First-principles data

- Cl-passivated Si(111) slab, one Cl per top Si atom, with 3.5 Cl per square nanometre adsorbed on it, removal of one surface atom as SiCl2(g), surface unit cell of 1.15 nm²: rev-vdW-DF2//r2SCAN+rVV10 (remark: not checked against measurements; a rebuilt layer, which a real surface needn't reach; an upper bound) energy of removal at the most favourable site found, using surface ligands where any are needed 1.53 eV
- Cu<sub>2</sub>O(100) slab with 5.6 bridge-bonded OH per nm² (native Cu oxide model), reaction aniline → NHPh* + H* (by N-H scission), 1.43 nm² surface unit cell: HSE06-D3(BJ)//r2SCAN+rVV10 (remark: r2SCAN+rVV10 missed its lab check on barriers) reaction barrier from the adsorbed state 0.85 eV, transition-state energy relative to the separated reactants -0.12 eV
- a free-standing (101) film of 5 cation layers cut from polar orthorhombic (Pca21) Hf0.5Zr0.5O2, polar axis c, Hf and Zr in alternate planes, bare: r2SCAN+rVV10 (remark: not checked against measurements; it may have no barrier to the lower form; only metastable) vacuum level difference between the polar faces (positive minus negative) -1.02 eV
- germanium dangling bond with two Si back-bonds and one Ge back-bond near the SiO<sub>2</sub>/Si<sub>0.25</sub>Ge<sub>0.75</sub>(001) interface, Si<sub>0.25</sub>Ge<sub>0.75</sub> relaxed, z = 1.4 Å into Si<sub>0.25</sub>Ge<sub>0.75</sub>, with z = 0 at interface 1: DFT (r2SCAN) (remark: one site in one model; one charge is only metastable; the same calculation in HSE06 failed its lab check on Si and SiC) defect transition level (+1/0) above E<sub>V</sub> of Si<sub>0.25</sub>Ge<sub>0.75</sub> -0.28 eV
- [Pb(NH<sub>3</sub>)<sub>5</sub>]²⁺ + NH<sub>3</sub> = [Pb(NH<sub>3</sub>)<sub>6</sub>]²⁺ (aqueous): ωB97M-V/SMD//B3LYP-D4 with 12 explicit outer waters plus a DLPNO-CCSD(T) correction found without them (remark: the same calculation in ωB97M-V/SMD missed its lab check; the method's mean absolute error on like measurements is 2.3 log units; a species often fell apart among outer waters) decadic logarithm of the complexation constant at 25 °C -3.4
- OH-terminated wz-CoO(0001), 5.7 bridge-bonded OH per nm², a model for cobalt's native oxide, reaction OH* + BuSH → SBu* + H2O (BuSH = butanethiol), surface cell area 1.40 nm², p = 10 Pa: transition-state theory on rev-vdW-DF2//r2SCAN+rVV10 (remark: this method missed its lab check on sticking probabilities; includes a rearrangement of the surface; this method nearly closes the oxide's gap) Arrhenius activation energy for reaction from the adsorbed state (250 °C) 0.14 eV, log10(k/s⁻¹) from the adsorbed state at 250 °C 11.2
- Si<sub>36</sub>N<sub>22</sub>C<sub>28</sub>H<sub>54</sub> model of a-SiCN:H at 39 at% H, reaction Si-H + HBr → Si-Br + H2 of one molecule with one Si-H bond, attack at Si with 1 H, 1 N and 2 C nearest neighbors, breaking a typical 1.5 Å bond to H, itself attached to 1 Si: r2SCAN+rVV10 (remark: the glass is a bond-switching model) ΔZPE of the pre-reaction complex (vs. free molecule + bare glass) 0.04 eV, zero-point energy correction to the transition-state energy relative to the free gas and the empty glass -0.01 eV, vibrational zero-point term in the reaction energy (starting from the free molecule and the gas-free glass, ending with the by-product as free gas) -0.10 eV
- Ru(PF2)(PF3)2 adsorbed on Ru(0001): rev-vdW-DF2 minimum Ru-Ru bond length between adsorbate and surface 2.55 Å, nearest surface Ru distance from adsorbate P 2.33 Å, longest Ru-P bond length in the adsorbate 2.28 Å, longest F-P bond length in the adsorbate 1.62 Å
- gas-phase reaction CuCl(NMe3) → CuCl + NMe3: a collision-limit estimate on ωB97M(2)//PBE0-D3(BJ) (remark: not checked against measurements) log10 of the upper-bound first-order rate constant (s⁻¹) in the high-pressure limit at 200 °C -4.6, log10 of the upper-bound first-order rate constant (s⁻¹) in the high-pressure limit at 300 °C -0.7, log10 of the upper-bound first-order rate constant (s⁻¹) in the high-pressure limit at 400 °C 2.0
- solid C20H40Cl2N4Si2 (SMILES CC(C)(C)N1C=CN(C(C)(C)C)[Si]1(Cl)[Si]1(Cl)N(C(C)(C)C)C=CN1C(C)(C)C), 4 formula units per primitive cell of the P21/c molecular crystal: rev-vdW-DF2 density 1.224 g/cm³, unit-cell length along the unique axis 9.830 Å
- breakup of surface-bound CHC into surface-bound C2 and H fragments on (021)-oriented, Si-terminated C49 TiSi<sub>2</sub> (crystal axes chosen so that a < c < b): harmonic transition-state theory on rev-vdW-DF2 (remark: this method missed its lab check on barriers) log10 of the forward rate coefficient in s⁻¹ at 200 °C 1.1, log10 of the forward rate coefficient in s⁻¹ at 300 °C 3.2, log10 of the forward rate coefficient in s⁻¹ at 400 °C 4.7, base-10 logarithm of the per-site reverse rate constant in s⁻¹ at 300 °C and unit coverages 5.8
- HfO<sub>2</sub> with the monoclinic P21/c structure and 6.25% cationic substitution by Ce, lattice-matched to the polar phase's (111) plane under -1% biaxial strain, own minimum-energy orientation, cation disorder from a single Hf<sub>30</sub>Ce<sub>2</sub>O<sub>64</sub> SQS: DFT (LDA) (remark: not checked against measurements; the monoclinic phase is strongly distorted) shortest axis of the pseudocubic unit cell 5.011 Å, intermediate edge length of the pseudocubic cell 5.130 Å, long-axis lattice parameter of the pseudocubic cell 5.317 Å